formula, symmetry, functional, remark, ΔH_f [eV/atom]
AuCrSe4, "P2/m, no. 10", SevenNet-0 (machine-learned potential), -, -0.26
Hf4PtAg, P4/mmm, LDA, -, -0.45
Zn4TiZr, "F-43m, no. 216", rVV10, doubtful: it includes the strain energy of another functional's geometry, -0.21
PbSn8Si, "I-4, no. 82", PET-OMAD-S (machine-learned potential), -, 0.07
Zn2Hg2CdSe5, "I-4m2, no. 119", r2SCAN+SOC, -, -0.58
VTiGe, "Pmmn, no. 59", PBEsol, -, -0.64
Co5Mo, "P-62m, no. 189", r²SCAN, doubtful, 0.15
Zr4PdPtSi4, C2/m, HSE06, -, -1.12
Si2SeS3, "C2, no. 5", PET-OMAD-S (machine-learned potential), -, -0.59
NaGeP, P63mc, r²SCAN, -, -0.37
Al3Ga2PSb4, "R3m, no. 160", HSE06, -, -0.31
AlCoMnTa, "F-43m, no. 216", r²SCAN, -, -0.33